Simulation summary

## TiV3Ru8Ni4 (I4/mmm)
DFT-PBEsol results
formation energy from the elements: -0.20 eV/atom

## ScZr2Fe (P4mm), neutral missing Zr atom (14-fold site), calculated in a cell of 32 atoms
DFT-HSE06 results
electronic density of states near the Fermi level (within about 0.4 eV): 0.612 states/eV per atom

## Fe4Pd4Ni5 (I4/m), (100) surface, 9.4 Å film
DFT-r2SCAN results
electronic density of states near the Fermi level (within about 0.2 eV): 0.668 states/eV per atom
spin polarisation near the Fermi level: -64.37 %
maximum site-projected spin moment: 3.346 Bohr magnetons

## Fe10B4GaGe (I422)
PBEsol+DMFT results
calculated VBM–CBM gap: 0.00 eV

## ordered Cd0.75Hg0.25Se (Amm2)
DFT-HSE06 results
cell volume per atom: 29.1 Å^3/atom

## wurtz-stannite Cu2CdSiS4, Te substituting for S (site 2 of 3), substituted fraction x = 1/16
PET-OMat-S (machine-learned potential) results
energy of substitution: 1.16 eV

## VPdS2 (P-6m2)
DFT-PBEsol results
electronic density of states near the Fermi level (within about 0.4 eV): 0.557 states/eV per atom

## ordered Sc3AsSe0.5S0.5 (Pm)
PET-MAD-S 1.6 (machine-learned potential) results
polycrystalline transverse sound velocity: 3.229 km s⁻¹
Debye temperature derived from elastic moduli: 386.7 K

## (100) LaNb2Al4 surface (I4/mmm), 14.0 Å thin film
DFT-r2SCAN results
calculated VBM–CBM gap: 0.00 eV

## CrCo2Ge (Fm-3m), neutral Co vacancy, 32-atom cell
DFT-r2SCAN results
mean radial displacement of the defect's first coordination shell (positive outward): -0.099 Å
maximum change in position of a host atom: 0.141 Å

## W3Mo4 (I4/mmm), neutral missing W atom (next to 8 Mo), 35-atom cell, W-rich growth conditions
DFT-PBEsol results
defect formation energy: 3.14 eV

## Zr5BN4 (I4/m)
SCAN+rVV10 results
electronic density of states near the Fermi level (within about 0.4 eV): 0.269 states/eV per atom